Crystal	Case	Method	Remark	Highest harmonic wavenumber of the defect's atoms, with the host held [cm-1]	Bader charge of that F [e]
F on O's site in amorphous InGaZnO4 of low density (5.24 g/cm³)	charge -1, as a fluoride ion, with two electrons trapped near it, with F bonded to Zn at 2.07 Å, In at 2.20 Å, Zn at 2.42 Å	r2SCAN meta-GGA	a learned potential made the glass; in a larger cell the conduction band may take its electrons	334	-0.82